{"compound": "Pnma MgB4(001) on Pnma BaCO3(100)", "method": "r2SCAN+rVV10 with HSE06 band edges", "valence band offset ΔEv (positive if lower in BaCO3) [eV]": 3.95, "conduction band offset ΔEc (positive if lower in BaCO3) [eV]": -1.64}
{"compound": "orthorhombic SrGd2O4(001)/orthorhombic Ag2O3(010) heterojunction", "method": "r2SCAN+rVV10 with HSE06 band edges", "remark": "4f levels left out", "valence band offset ΔEv (positive if lower in Ag2O3) [eV]": -0.03, "conduction band offset ΔEc (positive if lower in Ag2O3) [eV]": 3.36}
{"compound": "trigonal Ge3N4(10-10)/tetragonal PbTiO3(100) heterojunction", "method": "r2SCAN+rVV10 with HSE06 band edges", "valence band offset ΔEv (positive if lower in PbTiO3) [eV]": 0.06, "conduction band offset ΔEc (positive if lower in PbTiO3) [eV]": 1.03}
{"compound": "cubic AlP(110)/tetragonal ZnSiAs2(110) heterojunction", "method": "r2SCAN+rVV10 with HSE06 band edges", "remark": "not checked against measurements", "valence band offset ΔEv (positive if lower in ZnSiAs2) [eV]": -1.08, "conduction band offset ΔEc (positive if lower in ZnSiAs2) [eV]": -0.51}
{"compound": "cubic TmNiSb(110)/tetragonal La2O2Te(103) heterojunction", "method": "r2SCAN+rVV10 with HSE06 band edges", "remark": "4f levels left out", "valence band offset ΔEv (positive if lower in La2O2Te) [eV]": 1.12, "conduction band offset ΔEc (positive if lower in La2O2Te) [eV]": -1.11}
{"compound": "P-4m2 Ga2AsP(100) [zincblende (110)] on P-4m2 Si3Ge(112) [diamond structure (110)], fit 2", "method": "r2SCAN+rVV10 with dielectric-dependent hybrid r2SCAN band edges", "remark": "not checked against measurements", "valence band offset ΔEv (positive if lower in Si3Ge) [eV]": -0.38, "conduction band offset ΔEc (positive if lower in Si3Ge) [eV]": 0.67}
{"compound": "trigonal HfS2(0001)/tetragonal Ba4Sb2O(001) heterojunction", "method": "r2SCAN+rVV10 with HSE06 band edges", "valence band offset ΔEv (positive if lower in Ba4Sb2O) [eV]": -1.85, "conduction band offset ΔEc (positive if lower in Ba4Sb2O) [eV]": -0.96}
{"compound": "I-42d ZnSiAs2(110) on I-42d AgAlS2(110), fit 2", "method": "r2SCAN+rVV10 with HSE06 band edges", "remark": "this method missed its lab check", "valence band offset ΔEv (positive if lower in AgAlS2) [eV]": 1.21, "conduction band offset ΔEc (positive if lower in AgAlS2) [eV]": -0.29}
{"compound": "tetragonal CuInSe2(110)/tetragonal InGaP2(100) [zincblende (110)] heterojunction", "method": "HSE06 hybrid DFT", "remark": "not checked against measurements", "valence band offset ΔEv (positive if lower in InGaP2) [eV]": 0.16, "conduction band offset ΔEc (positive if lower in InGaP2) [eV]": -0.90}
{"compound": "tetragonal ZnSiAs2(100)/cubic Si(100) heterojunction, fit 2", "method": "r2SCAN+rVV10 with dielectric-dependent hybrid r2SCAN band edges", "remark": "this method missed its lab check", "valence band offset ΔEv (positive if lower in Si) [eV]": 0.14, "conduction band offset ΔEc (positive if lower in Si) [eV]": 0.80}
{"compound": "cubic CuI(110)/monoclinic As2Se3(010) heterojunction", "method": "r2SCAN+rVV10 with HSE06 band edges", "valence band offset ΔEv (positive if lower in As2Se3) [eV]": 0.64, "conduction band offset ΔEc (positive if lower in As2Se3) [eV]": 1.24}
{"compound": "I4/mcm Ba3TiS5(001) on Cmce Ba2PdF6(100)", "method": "r2SCAN+rVV10 with HSE06 band edges", "valence band offset ΔEv (positive if lower in Ba2PdF6) [eV]": 2.81, "conduction band offset ΔEc (positive if lower in Ba2PdF6) [eV]": 0.99}
{"compound": "orthorhombic Si2N2O(110)/cubic ScN(100) heterojunction", "method": "r2SCAN+rVV10 with HSE06 band edges", "valence band offset ΔEv (positive if lower in ScN) [eV]": -1.22, "conduction band offset ΔEc (positive if lower in ScN) [eV]": 4.51}
{"compound": "orthorhombic Ag2SO4(001)/rhombohedral YOF(0001) heterojunction", "method": "r2SCAN+rVV10 with HSE06 band edges", "valence band offset ΔEv (positive if lower in YOF) [eV]": 0.77, "conduction band offset ΔEc (positive if lower in YOF) [eV]": -2.72}
{"compound": "Cmc21 BaZnF4(010) on Pbca PdS2(001)", "method": "r2SCAN+rVV10 with HSE06 band edges", "valence band offset ΔEv (positive if lower in PdS2) [eV]": -3.80, "conduction band offset ΔEc (positive if lower in PdS2) [eV]": 2.46}
{"compound": "trigonal BaMg2Bi2(10-11)/tetragonal AlInP2(100) [zincblende (110)] heterojunction", "method": "r2SCAN+rVV10 with HSE06 band edges", "valence band offset ΔEv (positive if lower in AlInP2) [eV]": 1.38, "conduction band offset ΔEc (positive if lower in AlInP2) [eV]": -0.24}